compound & symmetry & case & theory & remark & result \\
\hline
Ruddlesden-Popper K$_3$Zn$_2$F$_7$ & - & Vac$_{\mathrm{K}}$, Wyckoff site 4e at 0, 0, 0.18, growth conditions giving the lowest defect formation energy & r2SCAN with HSE06 band edges & further charges may be stable & charge-state 0 formation energy (E$_F$ at the VB maximum) 0.80 eV; charge-state -1 formation energy (E$_F$ at the VB maximum) 2.30 eV \\
Mg$_3$MnNi$_2$ & Fd-3m & (100) face, terminated by a half layer of Mn over 2 Ni & r2SCAN & - & surface energy per unit area 1.41 J/m² \\
Mg3ZnO4 & Pm-3m & interstitial O & r2SCAN with HSE06 band edges & further charges may be stable & 0–0 transition energy for hole capture starting from charge state -2 3.66 eV; Franck-Condon shift d$_{FC}$ for capture of a hole by a center of charge -2 1.88 eV; average vibrational quantum for hole capture by a center of charge -2 40 meV; Huang–Rhys factor S (lower bound, hole capture, q = -2) 46.8; classical NMP hole-capture barrier (initial charge state -2) 0.42 eV; luminescence band maximum for radiative capture of a hole by the defect with charge -2 1.77 eV \\
Y2(SO4)3 & R-3c & - & r2SCAN & - & S–O nearest-neighbor distance 1.47 Å; Y–O nearest-neighbor distance 2.23 Å \\
Hf$_2$Co$_3$Si$_4$ & Pbcn & (001) face, terminated by Si over Co and, on the other side, terminated by Hf over Si & r2SCAN & - & average surface energy 2.31 J/m²; azimuthally averaged mean surface stress (tensile > 0) 2.2 N/m \\
FeTaTe2 & Cm & - & r2SCAN+rVV10 & - & exfoliation energy normalised by in-plane area 21.9 meV/Å^2; E$_{exf}$ 78 meV atom⁻¹; exfoliation energy for a more favorable stacking order 22.1 meV/Å^2 \\
rhombohedral FeF$_3$ & - & (10-14) face, terminated by F over FeF & r2SCAN+U & - & energy of occupied surface states above the valence band maximum 1.08 eV; mean tensile surface stress (τ$_{11}$ + τ$_{22}$)/2 -0.2 N/m \\
Sr4CaO5 & I4/m & Ca vacancy & r2SCAN with HSE06 band edges & - & unpaired-spin count for q = -1 1; unpaired-spin count for q = -2 0.00 \\
α-As$_2$Te$_3$ & C2/m & O$_{\mathrm{Te}}$, Wyckoff position 4i (0.28, 0, 0.34) & r2SCAN+rVV10 with HSE06 band edges & further charges may be stable & ε(0/2−) − E$_v$ 0.64 eV; E$_c$ − ε(0/2−) 0.12 eV \\
MgCdTe$_2$ & R3m & - & r2SCAN+rVV10 & - & Mg–Te nearest-neighbor distance 2.79 Å; Cd–Te nearest-neighbor distance 2.82 Å \\
β-Si$_3$N$_4$ & P6$_3$/m & Vac$_{\mathrm{N}}$–B$_{\mathrm{Si}}$ & HSE06 & B_Si–v_N(-2) has rearranged away from the named sites; B_Si–v_N(-4) can rearrange into a lower defect; the host may rearrange around B_Si–v_N(-4); B_Si–v_N(-4) may not be converged & ε(2−/4−) − E$_v$ 5.75 eV; E$_c$ − ε(2−/4−) 0.02 eV \\
LaNi$_4$B & P6/mmm & (10-11) face, terminated by a half layer of La over Ni & r2SCAN & - & outward displacement of the outermost La atoms relative to the slab centre 0.13 Å \\
Ga$_{0.633}$B$_{0.367}$N & P6$_3$mc & random substitutional alloy & r2SCAN & The cell didn't keep the structure that is given, since its atoms lie 0.28 Å (rms) from their sites, so its values are those of a distorted form & formation energy -0.66 eV/atom \\
Y$_3$ScO$_6$ & R-3 & N$_{\mathrm{O}}$, 18f lattice site located at 0.03, 0.21, 0.4 & HSE06 & - & ε(3+/2+) − E$_v$ 1.19 eV; E$_c$ − ε(3+/2+) 5.00 eV; ε(0/1−) − E$_v$ 2.36 eV; E$_c$ − ε(0/1−) 3.82 eV \\
Sr$_2$BN$_2$F & Pnma & (001) face, terminated by Sr over N, from the bulk band edges & r2SCAN & - & EA 1.36 eV \\
Mg$_6$ZrO$_8$ & Fm-3m & Mg$_{\mathrm{Zr}}$ & r2SCAN with HSE06 band edges & further charges may be stable; The perfect crystal gains by a distortion that a defect or a carrier set off in another calculation, so it is probably unstable at 0 K, and these numbers are for the undistorted form & unpaired-spin count for q = -1 1; unpaired-spin count for q = -2 0.00 \\